Ti2NbBi (space group P4/mmm, No. 123) by DFT-r2SCAN -> per-atom electron population of the occupied Bi(6p) states 3.6, E_F-referenced center of mass of the occupied Bi 6p partial DOS -3.77 eV
TaZnGa2 (space group P4/mmm, No. 123) by DFT-r2SCAN -> per-atom electron population of the occupied Ga(4p) states 2.4, E_F-referenced center of mass of the occupied Ga 4p partial DOS -4.88 eV
Y3ScAl8 (space group R3m, No. 160) by DFT-r2SCAN -> per-atom electron population of the occupied Y(4d) states 2.2, E_F-referenced center of mass of the occupied Y 4d partial DOS -1.85 eV, per-atom electron population of the occupied Sc(3d) states 1.8, E_F-referenced center of mass of the occupied Sc 3d partial DOS -1.32 eV, per-atom electron population of the occupied Al(3p) states 2.3, E_F-referenced center of mass of the occupied Al 3p partial DOS -3.14 eV
NH4SbO2 (space group P21/c, No. 14) by r²SCAN+rVV10 -> per-atom electron population of the occupied N(2p) states 4.3, occupied N 2p band center relative to the valence band maximum -7.36 eV, per-atom electron population of the occupied H(1s) states 0.5, occupied H 1s band center relative to the valence band maximum -7.48 eV, per-atom electron population of the occupied Sb(5s) states 1.4, occupied Sb 5s band center relative to the valence band maximum -5.95 eV
Mo3Rh5 (space group Cmmm, No. 65) by DFT-r2SCAN -> per-atom electron population of the occupied Mo(4d) states 5.1, E_F-referenced center of mass of the occupied Mo 4d partial DOS -3.03 eV, per-atom electron population of the occupied Rh(4d) states 8.2, E_F-referenced center of mass of the occupied Rh 4d partial DOS -3.26 eV
SrAuZnSn2 (space group I-4m2, No. 119) by DFT-r2SCAN -> per-atom electron population of the occupied Au(5d) states 9.7, E_F-referenced center of mass of the occupied Au 5d partial DOS -5.00 eV, per-atom electron population of the occupied Zn(3d) states 10, E_F-referenced center of mass of the occupied Zn 3d partial DOS -7.74 eV, per-atom electron population of the occupied Sn(5s) states 1.6, E_F-referenced center of mass of the occupied Sn 5s partial DOS -7.75 eV
K4Tl3AuO8 (space group C2/m, No. 12) by DFT-r2SCAN -> per-atom electron population of the occupied K(3p) states 5.9, occupied K 3p band center relative to the valence band maximum -12.60 eV, per-atom electron population of the occupied Tl(6s) states 0.9, occupied Tl 6s band center relative to the valence band maximum -5.07 eV, per-atom electron population of the occupied Tl(6p) states 0.7, occupied Tl 6p band center relative to the valence band maximum -2.67 eV
Ba2Zn2GeSi (space group P-6m2) by DFT-r2SCAN -> per-atom electron population of the occupied Ge(4p) states 4.2, E_F-referenced center of mass of the occupied Ge 4p partial DOS -1.76 eV, per-atom electron population of the occupied Si(3p) states 4.2, E_F-referenced center of mass of the occupied Si 3p partial DOS -1.74 eV
AgSn4Te5 (space group I4/mmm) by r²SCAN+rVV10 -> per-atom electron population of the occupied Ag(4d) states 9.9, E_F-referenced center of mass of the occupied Ag 4d partial DOS -3.87 eV, per-atom electron population of the occupied Sn(5s) states 1.8, E_F-referenced center of mass of the occupied Sn 5s partial DOS -6.33 eV, per-atom electron population of the occupied Sn(5p) states 2.0, per-atom electron population of the occupied Te(5s) states 1.8
CaCd2NpO6 (space group R3, No. 146) by r²SCAN+U -> per-atom electron population of the occupied O(2p) states 4.9, occupied O 2p band center relative to the valence band maximum -1.78 eV
Rb4MnF6 (space group R-3c) by r²SCAN+U -> per-atom electron population of the occupied Rb(4p) states 6.0, occupied Rb 4p band center relative to the valence band maximum -9.91 eV, per-atom electron population of the occupied Mn(3d) states 5.2, occupied Mn 3d band center relative to the valence band maximum -1.77 eV, per-atom electron population of the occupied F(2p) states 5.8, occupied F 2p band center relative to the valence band maximum -3.43 eV
SrLa4Mg5 (space group P4/mmm) by DFT-r2SCAN -> per-atom electron population of the occupied La(5d) states 2.8, E_F-referenced center of mass of the occupied La 5d partial DOS -1.08 eV, per-atom electron population of the occupied La(4f) states 0.1, E_F-referenced center of mass of the occupied La 4f partial DOS -0.60 eV
Sc2Ta3Ge4 (space group P21/c, No. 14) by DFT-r2SCAN -> per-atom electron population of the occupied Ge(4p) states 3.0, E_F-referenced center of mass of the occupied Ge 4p partial DOS -3.48 eV
Ca3AgIn12 (space group P4/mmm, No. 123) by DFT-r2SCAN -> per-atom electron population of the occupied Ag(4d) states 9.8, E_F-referenced center of mass of the occupied Ag 4d partial DOS -5.04 eV, per-atom electron population of the occupied In(5s) states 1.3, E_F-referenced center of mass of the occupied In 5s partial DOS -5.02 eV, per-atom electron population of the occupied In(5p) states 2.1, E_F-referenced center of mass of the occupied In 5p partial DOS -2.95 eV
Ba2InZrSe5 (space group Cmc21) by r²SCAN+rVV10 -> per-atom electron population of the occupied Ba(5p) states 6.0, E_F-referenced center of mass of the occupied Ba 5p partial DOS -14.16 eV, per-atom electron population of the occupied In(5s) states 1.1, E_F-referenced center of mass of the occupied In 5s partial DOS -7.79 eV, per-atom electron population of the occupied In(5p) states 1.6, per-atom electron population of the occupied Zr(4d) states 2.8
AgAu5Zn2 (space group Pbam, No. 55) by DFT-r2SCAN -> per-atom electron population of the occupied Ag(4d) states 9.9, E_F-referenced center of mass of the occupied Ag 4d partial DOS -5.05 eV, per-atom electron population of the occupied Au(5d) states 9.8, E_F-referenced center of mass of the occupied Au 5d partial DOS -4.80 eV, per-atom electron population of the occupied Zn(3d) states 10, E_F-referenced center of mass of the occupied Zn 3d partial DOS -7.85 eV
Mg3Rh4Ge (space group I4/mmm) by DFT-r2SCAN -> per-atom electron population of the occupied Rh(4d) states 8.7, E_F-referenced center of mass of the occupied Rh 4d partial DOS -2.19 eV, per-atom electron population of the occupied Ge(4s) states 1.4, E_F-referenced center of mass of the occupied Ge 4s partial DOS -9.47 eV, per-atom electron population of the occupied Ge(4p) states 2.9, E_F-referenced center of mass of the occupied Ge 4p partial DOS -4.15 eV
NH4VBP2O8(OH) (space group P21/c, No. 14) by r²SCAN+U -> per-atom electron population of the occupied B(2p) states 1.1, occupied B 2p band center relative to the valence band maximum -8.31 eV, per-atom electron population of the occupied P(3p) states 1.1, occupied P 3p band center relative to the valence band maximum -6.90 eV, per-atom electron population of the occupied O(2p) states 5.0, occupied O 2p band center relative to the valence band maximum -4.70 eV
SbOF3 (space group P212121, No. 19) by DFT-r2SCAN -> per-atom electron population of the occupied Sb(5s) states 0.6, occupied Sb 5s band center relative to the valence band maximum -7.82 eV, per-atom electron population of the occupied Sb(5p) states 0.9, occupied Sb 5p band center relative to the valence band maximum -4.37 eV, per-atom electron population of the occupied O(2p) states 5.0, occupied O 2p band center relative to the valence band maximum -1.44 eV
Bi3Se4 (space group Cmmm, No. 65) by r²SCAN+rVV10 -> per-atom electron population of the occupied Bi(6s) states 2.0, E_F-referenced center of mass of the occupied Bi 6s partial DOS -11.39 eV, per-atom electron population of the occupied Bi(6p) states 2.4, per-atom electron population of the occupied Se(4p) states 4.5, E_F-referenced center of mass of the occupied Se 4p partial DOS -3.47 eV
U2Am3O10 (space group C2/m, No. 12) by r²SCAN+U -> per-atom electron population of the occupied Am(5f) states 6.1, E_F-referenced center of mass of the occupied Am 5f partial DOS -0.97 eV, per-atom electron population of the occupied O(2p) states 4.6, E_F-referenced center of mass of the occupied O 2p partial DOS -3.95 eV
C2H2BF3IN (space group P21/c, No. 14) by r²SCAN+rVV10 -> per-atom electron population of the occupied C(2p) states 2.6, occupied C 2p band center relative to the valence band maximum -6.03 eV, per-atom electron population of the occupied H(1s) states 0.6, occupied H 1s band center relative to the valence band maximum -6.46 eV, per-atom electron population of the occupied B(2p) states 0.9, occupied B 2p band center relative to the valence band maximum -7.85 eV
Ta2NbIn (space group P4/mmm, No. 123) by DFT-r2SCAN -> per-atom electron population of the occupied Ta(5d) states 3.9, E_F-referenced center of mass of the occupied Ta 5d partial DOS -2.05 eV, per-atom electron population of the occupied Nb(4d) states 4.4, E_F-referenced center of mass of the occupied Nb 4d partial DOS -2.06 eV, per-atom electron population of the occupied In(5s) states 1.0, E_F-referenced center of mass of the occupied In 5s partial DOS -6.60 eV
Cu6FeGeSe8 (space group F-43m, No. 216) by DFT-r2SCAN -> per-atom electron population of the occupied Cu(3d) states 9.6, E_F-referenced center of mass of the occupied Cu 3d partial DOS -2.28 eV, per-atom electron population of the occupied Fe(3d) states 6.3, E_F-referenced center of mass of the occupied Fe 3d partial DOS -3.79 eV, per-atom electron population of the occupied Ge(4s) states 1.4, E_F-referenced center of mass of the occupied Ge 4s partial DOS -9.77 eV